Computed values

bare monoclinic ZrO2(-111), ordered monolayer of the phosphonic acid C7H9O3P (R-PO(OH)2 → RPO3H* + H*, R = benzyl, H* on a surface anion) by rev-vdW-DF2 (remark: not checked against measurements; a small difference, which magnifies errors; at one density or more, a proton has passed between the heads, so the equation gives their average form; at one density or more, protons moved, so the layer isn't quite the equation's product) -> incremental reaction energy per added molecule (2.25 → 4.51 nm⁻², negative if exothermic) -1.8 eV
clean Ta(110) single-crystal surface, ordered monolayer of the alcohol C10H5F17O (R-OH → RO* + ½ H2, R = 1H,1H,2H,2H-perfluorodecyl) by rev-vdW-DF2 (remark: not checked against measurements; a small difference, which magnifies errors) -> incremental reaction energy per added molecule (2.61 → 3.26 nm⁻², negative if exothermic) -3.2 eV, incremental reaction energy per added molecule (3.26 → 3.72 nm⁻², negative if exothermic) -1.8 eV
bare rutile TiO2(110), ordered monolayer of the amine C12H27N (R-NH2 → RNH2*, R = dodecyl) by r2SCAN+rVV10 on rev-vdW-DF2 geometries (remark: not checked against measurements; sensitive to the slab's thickness; a small difference, which magnifies errors) -> incremental reaction energy per added molecule (2.61 → 3.49 nm⁻², negative if exothermic) -1.8 eV
clean Cu(100) single-crystal surface, ordered monolayer of the thiol C11H22S (R-SH → RS* + ½ H2, R = undec-10-enyl) by r2SCAN+rVV10 on rev-vdW-DF2 geometries (remark: not checked against measurements; without the metal adatoms that real thiolates bind; a small difference, which magnifies errors) -> incremental reaction energy per added molecule (3.94 → 4.51 nm⁻², negative if exothermic) -2.5 eV, incremental reaction energy per added molecule (4.51 → 5.26 nm⁻², negative if exothermic) -2.5 eV
bare Ru(0001), ordered monolayer of C6H6O (R-OH → RO* + ½ H2, R = phenyl) by optB88-vdW on rev-vdW-DF2 geometries (remark: not checked against measurements; a small difference, which magnifies errors; at one density or more, a ring has leant over, and binds through its carbons) -> incremental reaction energy per added molecule (3.17 → 3.97 nm⁻², negative if exothermic) -3.2 eV, incremental reaction energy per added molecule (3.97 → 4.54 nm⁻², negative if exothermic) 2.4 eV
clean Ir(111) single-crystal surface, ordered monolayer of the sulfonic acid C6H6O3S (R-SO3H → RSO3* + ½ H2, R = phenyl) by r2SCAN+rVV10 on rev-vdW-DF2 geometries (remark: not checked against measurements; a thicker slab probably binds a little more strongly; a small difference, which magnifies errors) -> incremental reaction energy per added molecule (3.93 → 4.49 nm⁻², negative if exothermic) -1.8 eV, incremental reaction energy per added molecule (4.49 → 5.24 nm⁻², negative if exothermic) -2.0 eV
clean β-Ga2O3(010) slab, ordered monolayer of the amine C8H19N (R-NH2 → RNH2*, R = octyl) by BEEF-vdW on rev-vdW-DF2 geometries (remark: not checked against measurements; the uncoated surface has a lower, rebuilt form; a small difference, which magnifies errors; at one density or more, includes a rearrangement of the surface) -> incremental reaction energy per added molecule (1.46 → 2.91 nm⁻², negative if exothermic) -1.6 eV, incremental reaction energy per added molecule (2.91 → 4.37 nm⁻², negative if exothermic) -1.4 eV
clean Al(111) single-crystal surface, ordered monolayer of the thiol C18H38S (R-SH → RS* + ½ H2, R = octadecyl) by r2SCAN+rVV10 on rev-vdW-DF2 geometries (remark: not checked against measurements; a thicker slab binds a little more weakly; a small difference, which magnifies errors) -> incremental reaction energy per added molecule (3.63 → 4.15 nm⁻², negative if exothermic) -1.8 eV, incremental reaction energy per added molecule (4.15 → 4.84 nm⁻², negative if exothermic) -2.4 eV